First-principles data

gas-phase dissociative ionization e⁻ + Ir(EtCp)(cod) → Ir(cod)⁺ + EtCp + 2 e⁻, cod: 1,5-cyclooctadiene | ωB97M-V//ωB97X-D3(BJ) (remark: not checked against measurements) | 0 K thermochemical threshold energy: 10.96 eV